Q: What does ωB97X-D3(BJ) give for the initial complex of PtHF₅ with BH₃ on the gas-phase ligand-exchange pathway to PtH₂F₄ + BH₂F (S = 1)?
A: The net Hirshfeld charge on the first reactant moiety is -0.21 e and the total spin population on the atoms of the first reactant is 1.09.